First-principles data

Calculations on CuZn(110) in contact with Ti-terminated Ti$_2$SC(0001) (211 MAX type) with r2SCAN+rVV10 yield a work of separation of 3.82 J/m², a work of adhesion (at most twice the metal's surface energy) of 3.23 J/m², a contact angle of 0 degrees and a spacing of 2.29 Å.
Calculations on the RbLuO$_2$(0001)/RbDyO$_2$(0001) interface, coincidence cell 2 with r2SCAN+rVV10 yield a work of separation of 1.59 J/m², a shortest distance across of 2.89 Å and an interface dipole of -0.0293 eV.
With r2SCAN+rVV10, we obtain for Cmc21 Sr2Nb2O7(010) on C2/c ZrMo2O8(001) a work of separation of 0.941 J/m², a shortest distance across of 2.07 Å and an interface dipole of -0.826 eV.
With r2SCAN+rVV10, we obtain for the PdS(101)/BeSe(110) interface a work of separation of 1.03 J/m², a shortest distance across of 2.10 Å and an interface dipole of 0.335 eV.